Simulation summary

At the B2GP-PLYP-D3(BJ)//ωB97X-D3(BJ) level, gaseous V(SH)2 (name: bis(sulfanyl)vanadium) (remark: not checked against measurements; spin-contaminated) shows an adiabatic ionization energy of 8.05 eV.

According to CCSD(T)//ωB97X-D3(BJ), gaseous GaI (name: gallium monoiodide) (remark: not checked against measurements; the ion may have a lower form) has an adiabatic ionization energy of 9.09 eV.

At the ωB97M-V//ωB97X-D3(BJ) level, gaseous InCl2(OEt) (name: dichloro(ethoxo)indium) (remark: not checked against measurements; the ion is at best metastable) shows an adiabatic ionization energy of 9.33 eV.

According to r2SCAN-D4//ωB97X-D3(BJ), gaseous SiH2ClI (name: chloroiodosilane) has an adiabatic ionization energy of 9.62 eV.

According to r2SCAN-D4//ωB97X-D3(BJ), gaseous CNMe (name: methyl isocyanide) has an adiabatic ionization energy of 11.06 eV.

According to PBE0-D3(BJ)//ωB97X-D3(BJ), gaseous CBrI3 (name: bromotriiodomethane) (remark: not checked against measurements) has an adiabatic ionization energy (the cation is rearranged) of 8.85 eV, a vertical electron affinity of 1.59 eV, an adiabatic electron affinity of 2.11 eV and an anion vertical detachment energy of 2.73 eV.

According to B2GP-PLYP-D3(BJ)//ωB97X-D3(BJ), gaseous InH(NH2) (name: amidohydridoindium) (remark: not checked against measurements; a structure keeps a stray imaginary mode) has an adiabatic ionization energy of 6.61 eV, an adiabatic electron affinity of 1.51 eV and an anion vertical detachment energy of 1.78 eV.

According to r2SCAN-D4//ωB97X-D3(BJ), gaseous OsO (name: osmium monoxide) (remark: not checked against measurements; a ground state's spin is unsure; lacks the spin-orbit correction) has an adiabatic ionization energy of 8.79 eV, a vertical electron affinity of 1.52 eV and an adiabatic electron affinity of 2.05 eV.

According to r2SCAN-D4//ωB97X-D3(BJ), gaseous Ni(OH)(Me-amd) (name: (N,N'-dimethylacetamidinato)(hydroxo)nickel) (remark: not checked against measurements; a ground state's spin is unsure) has an adiabatic ionization energy of 7.20 eV.

At the ωB97M-V//ωB97X-D3(BJ) level, gaseous Mo(CO)4(CNMe) (name: tetracarbonyl(methyl isocyanide)molybdenum) (remark: not checked against measurements; far from the other functionals) shows an adiabatic ionization energy of 7.02 eV.

According to B2GP-PLYP-D3(BJ)//ωB97X-D3(BJ), gaseous SeH(NEtMe) (name: (ethylmethylamido)hydridoselenium) (remark: not checked against measurements; the ion is at best metastable) has an adiabatic ionization energy of 7.55 eV.

According to ωB97M-V//ωB97X-D3(BJ), gaseous TiCl3(AsH3) (name: (arsine)trichlorotitanium) (remark: not checked against measurements) has an adiabatic ionization energy of 7.72 eV.